DFT results

adsorbate-free anatase TiO2(101), reaction Ti* + Hhfac(g) → Ti(hfac)* + H* (on O) at a top Ti atom (originally bonded to 5 O), 1.55 nm^2 surface supercell / HSE06-D3(BJ)//r2SCAN+rVV10 (remark: not checked against measurements) / reaction energy of the ligand uptake step -1.47 eV
interstitial N at the coincidence interface of Si-terminated CoSi2(111) with bcc Ta(110), Γ = 1/1.22 atoms/nm², 5:8 interface supercell, twisted by 24.7°, Ta lattice strained 0.5% and -1.5% / PBEsol (remark: the same calculation in r2SCAN missed its lab check; an idealized interface, with no sites tried inside the Ta; the conductor would break within itself first) / Rice-Wang change in work of separation per solute atom, solute on the CoSi2 fracture surface (negative if embrittling) 2.54 eV
non-crystalline In-Ga oxide of metal composition In:Ga = 3:1, O atom (bonded to 1 In and 2 Ga; 1.83 Å from the defect) at interstitial H (charge -1; as a hydroxyl; nearest metals In at 2.7 Å, In at 2.7 Å, In at 2.7 Å, Ga at 2.8 Å and In at 3.2 Å) / LAK on r2SCAN geometries (remark: such values missed their lab check; a learned potential made the glass; metals trap two of the electrons, and in HSE06 such forms are almost never as stable as charge +1; includes a lasting rearrangement of the glass) / ¹⁷O quadrupolar coupling constant C_Q 3.90 MHz
bare TiN(100) surface, reaction MoF6 → MoF5* + F* at a full inhibitor layer of bis(dimethylamino)dimethylsilane (bound by SiMe2(NMe2)2 → SiC4H12N* + C2H6N*; 1.1 per nm²), 1.78 nm² surface unit cell, gas-phase pressure of 10 Pa / transition-state theory on rev-vdW-DF2//r2SCAN+rVV10 (remark: not checked against measurements; from a constrained structure, not a true saddle; its electronic state is in doubt; with estimated vibrations) / log10 of net reaction events per site per second at 250 °C, disregarding competing reactions 4.2 / log10 of net reaction events per site per second at 400 °C, disregarding competing reactions 4.1 / log10 of net reaction events per site per second at 550 °C, disregarding competing reactions 4.1